Calculated properties

At the r2SCAN+D3 level, scheelite-type SrMoO4 [I41/a] (remark: of the electrons alone, at long wavelengths) shows a RI of 1.87 and a double refraction of 0.00265. Experimentally, it has a refractive index of 1.91 (at 589 nm). At the r²SCAN level, olivine-type LiMgPO4 (remark: of the electrons alone, at long wavelengths) shows a RI of 1.61 and a double refraction of 0.0180. At the r²SCAN level, sillenite Bi12GeO20 (remark: of the electrons alone, at long wavelengths) shows a RI of 2.38 and a double refraction of 0.000. Experimentally, it has a refractive index of 2.54 (single crystal, at 660 nm). According to HSE, siderite (FeCO3) (remark: of the electrons alone, at long wavelengths) has a RI of 1.78 and a double refraction of 0.218. Experiment gives it a refractive index of 1.789 (calcite type, geometric mean of ordinary (twice) and extraordinary indices) and a size of the birefringence of 0.242 (siderite, at 589 nm). According to GGA-PBE, MgO [Fm-3m, no. 225] (remark: of the electrons alone, at long wavelengths) has a RI of 1.80 and a double refraction of 0.000. Measurements on it find a refractive index of 1.74 (at 589 nm). At the revPBE+D3 level, zabuyelite (Li2CO3) [C2/c] (remark: of the electrons alone, at long wavelengths) shows a RI of 1.55 and a double refraction of 0.154. Experimentally, it has a refractive index of 1.43 (monoclinic, at 589 nm, lower of two listed values). According to r2SCAN with independent particles and HSE06's gap, at long wavelengths, double perovskite Ba2MgWO6 [Fm-3m] (on the r2SCAN structure) has a RI of 2.09 and a double refraction of 0.000. According to r²SCAN, hexagonal perovskite Ba5Ta4O15 (remark: of the electrons alone, at long wavelengths) has a RI of 2.09 and a double refraction of 0.107. According to PBE0, LiMgVO4 [Cmcm, no. 63] (remark: of the electrons alone, at long wavelengths) has a RI of 1.80 and a double refraction of 0.0243. At the PBE0 level, cubic CdIn2S4 (remark: of the electrons alone, at long wavelengths) shows a RI of 2.46 and a double refraction of 0.000. In the lab, CdIn2S4 (Fd-3m) shows a refractive index of 2.55. At the revPBE+D3 level, ceria (CeO2) (remark: of the electrons alone, at long wavelengths) shows a RI of 2.79 and a double refraction of 0.000. Experiment gives it a refractive index of 2.2 (fluorite, infrared). According to GGA-PBEsol, fluorite CdF2 [Fm-3m] (remark: of the electrons alone, at long wavelengths) has a RI of 1.71 and a double refraction of 0.000. In the lab, it shows a refractive index of 1.56 (at 589 nm, 298 K). At the r2SCAN with independent particles and HSE06's gap, at long wavelengths level, chalcopyrite AgGaS2 [I-42d, no. 122] (r2SCAN-optimized structure) shows a RI of 2.43 and a double refraction of 0.0549. Experimentally, it has a refractive index of 2.4 (chalcopyrite, mid-infrared) and a size of the birefringence of 0.053 (single crystal, negative uniaxial). According to r2SCAN with independent particles and HSE06's gap, at long wavelengths, La2MgTiO6 [P21/c, no. 14] (r2SCAN-optimized structure) has a RI of 2.11 and a double refraction of 0.0263. According to HSE, wolframite-type MnMoO4 (based on the r²SCAN + U crystal structure) (remark: on the structure from r²SCAN+U, of the electrons alone, at long wavelengths) has a RI of 2.35 and a double refraction of 0.223. As measured, MnMoO4 (C2/m) has a refractive index of 2.11 (mean index, strongly birefringent). According to r²SCAN, Ca2Mg5Si8O22(OH)2 [C2/m, no. 12] (crystal structure from r2SCAN with D4 dispersion) (remark: of the electrons alone, at long wavelengths) has a RI of 1.62 and a double refraction of 0.0304. Measurements on it find a refractive index of 1.61 (tremolite, at 589 nm, single value) and a size of the birefringence of 0.027 (tremolite).